AsMnPd2 [Fm-3m] by GGA-PBE => density of states within about 0.2 eV of the Fermi energy 0.382 states/eV per atom, mean Fermi speed 5.615 10⁵ m/s, DOS spin polarization near E_F 9.46 %, largest local spin magnetic moment μ_spin 4.423 μB
Cu2LiP2 [I4/mmm], -1.2% uniaxial strain along [001] by DFT-LDA => density of states within about 0.2 eV of the Fermi energy 0.185 states/eV per atom, energy relative to the unstrained structure 1.221 meV/atom, uniaxial tensile stress (negative in compression) -2.351 GPa
MnGa2Al [Fm-3m], on the lattice of MnPt2Al by rSCAN => density of states within about 0.2 eV of the Fermi energy 0.414 states/eV per atom, mean Fermi speed 7.835 10⁵ m/s, DOS spin polarization near E_F -32.93 %, largest local spin magnetic moment μ_spin 3.773 μB
LaNiPtSi2 [I4mm] by revPBE => density of states within about 0.2 eV of the Fermi energy 0.461 states/eV per atom